Simulation summary

Ca3Cu4Al2 (space group C2/m, monoclinic), (20-1) surface plane, Ca termination above Ca and Cu by r²SCAN -> E_vac − EF 2.7 eV
AlB2-type yttrium disilicide, (0001) surface plane, Y termination above 2 Si by r²SCAN -> E_vac − EF 3.6 eV; vs measured: YSi2 (phase not stated): work function 3.48 eV (thermionic emission)
PdN2Se (space group Cmcm, orthorhombic), (010) surface plane, 2 N termination above 2 N by r²SCAN+rVV10 -> E_vac − EF 5.2 eV
YNi2P2 (space group I4/mmm), (103) surface, ending in Ni over P by r²SCAN -> E_vac − EF 3.9 eV
YNiAl2 (space group Cmcm, orthorhombic), (100) surface plane, YNiAl2 termination above YNiAl2 by r²SCAN -> E_vac − EF 4.2 eV
YCo3 (space group R-3m), (0001) surface, ending in Co over Y by r²SCAN -> E_vac − EF 3.2 eV
Sc2Rh2Ga3 (space group C2/m, monoclinic), (010) surface plane, Sc2Rh2Ga3 termination above Sc2Rh2Ga3 by r²SCAN -> E_vac − EF 4.3 eV
D023 HfAl3 (space group I4/mmm), (101) surface, ending in half a plane of Al over Al and Hf by r²SCAN -> E_vac − EF 4.2 eV